| crystal | case | functional | remark | change from the bulk in the spacing between cation layers 1 and 2 (counted from the polarization's positive face) [%] | change from the bulk in the spacing between cation layers 2 and 3 (counted from the polarization's positive face) [%] | change from the bulk in the spacing between cation layers 3 and 4 (counted from the polarization's positive face) [%] |
|---|---|---|---|---|---|---|
| free-standing (111) slab of polar orthorhombic (Pca21) ZrO₂ with 4 cation layers | polar axis: c, cell area: 46 Å², adsorbed H₂O: 4 per face, H⁺ moved from positive to negative face: 1 | r²SCAN+rVV10 | not checked against measurements | -0.6 | -0.3 | -0.4 |